Mn1 O3 Ti1 in R3c, neutral manganese vacancy defect, 40-atom host supercell | RPBE | net magnetic moment of the simulation cell (spin only) 3 μ_B | highest spin magnetic moment among all atomic sites 4.401 μ_B
O4 Ru1 Ti1 in P-42_1m | DFT (r2SCAN) | volume per atom 10.5 Å3/atom
Al1 Ga1 Sb2 in R3m, (11-20) facet, t_film = 4.3 Å | DFT (LDA) | electron affinity (EA) 3.96 eV
Mo1 Se4 W1 in C2/m, freestanding sheet, 1 monolayer | optB88-vdW (remark: doubtful: it includes the strain energy of another functional's geometry) | formation energy from the elements -0.53 eV per atom
Hf1 Nb1 O8 V2 in Pmmm | DFT (PBEsol) | formation energy from the elements -2.77 eV per atom
In2 N5 Sc3 in I4/mmm, (110) facet, t_film = 6.8 Å | DFT (PBEsol) | average nearest-neighbor distance ⟨dNN⟩ 2.211 angstrom | film thickness (nucleus to nucleus) 4.667 angstrom | minimum nearest-neighbour distance 2.149 angstrom
Al2 Li1 Rh1 in Fm-3m, (110) facet, t_film = 8.5 Å | DFT (PBE) | D(E) averaged from about 0.2 eV below to about 0.2 eV above EF 0.440 states/eV per atom
Ge2 Si1 Sn1 in R3m, gallium atom occupying a silicon lattice site, 1 out of 7 | optB88-vdW | theoretical E_LUMO − E_HOMO 0.000 eV
C1 Hf3 N3 Zr1 in R3m | DFT (r2SCAN) (remark: doubtful: it includes the strain energy of another functional's geometry) | formation energy from the elements -1.75 eV per atom
Al1 As1 Ga4 P4 in Imm2, (100) facet, t_film = 5.8 Å | MS2 | theoretical minimum direct band gap 0.848 eV
Li1 Na1 Se1 in F-43m | HSE06@PBE | theoretical band-gap energy 3.36 eV
Bi1 O4 P1 in Cmcm, (001) facet, t_film = 10.8 Å | DFT (PBEsol) | ionization energy 7.29 eV
Co1 Fe2 Ni1 in P4/mmm | PET-OMat-S (machine-learned potential) | volume per atom 11.4 Å3/atom
3C-SiC in F-43m, (110) facet, d_slab = 12.3 Å, hydrogen termination | DFT (PBE) | electron affinity (EA) 3.27 eV
ScGaO3 in C2/m, (100) surface, 6.3 Å film | DFT (PBEsol) | electron affinity (EA) 3.01 eV
Ge1 Si15 in Amm2, phosphorus atom occupying a silicon lattice site (site 4 of 8), 1 out of 30 | DFT (r2SCAN) (remark: doubtful: it includes the strain energy of another functional's geometry) | substitutional energy 0.25 eV
In2 Se1 Te1 in Pmn2_1, freestanding sheet, 1 monolayer | MACE-MPA-0+D3(BJ) (machine-learned potential) | cleavage energy Ecl 0.30 J m-2
anti-CdI2-type Ti2O in P-3m1, (11-20) surface, 6.0 Å film | DFT (PBE) | D(E) averaged from about 0.2 eV below to about 0.2 eV above EF 1.029 states/eV per atom
rhombohedral Al4C3 in R-3m, (10-11) facet, t_film = 8.7 Å | DFT (PBEsol) (remark: doubtful: it includes the strain energy of another functional's geometry) | surface energy per unit area 1.74 J m-2
diamond-cubic Ge, (001) facet, d_slab = 7.1 Å, hydrogen termination | DFT (PBEsol) | nucleus-to-nucleus film thickness excluding hydrogen atoms 5.591 angstrom | d_min (non-H atoms only) 2.441 angstrom
Cr1 Ge1 Te3 in R-3, freestanding sheet, 1 monolayer | r2SCAN+rVV10 | ionization energy 5.16 eV
Al2 In1 N3 in Cmc2_1 | DFT (LDA) (remark: doubtful: it includes the strain energy of another functional's geometry) | formation energy from the elements -1.17 eV per atom
As3 Cd1 Hg3 Rb1 in Pmm2 | DFT (PBE) | D(E) averaged from about 0.4 eV below to about 0.4 eV above EF 0.372 states/eV per atom
Mo1 S8 Sn1 Ti1 W1 in P-1 | GFN1-xTB (tight binding) | D(E) averaged from about 0.4 eV below to about 0.4 eV above EF 0.616 states/eV per atom | shear modulus (VRH average) 22.69 GPa | E_Hill 54.74 GPa | highest zone-center phonon frequency of the computed cell 366.7 1/cm | ν (Hill average) 0.206 | polycrystalline P-wave velocity 3.455 km/s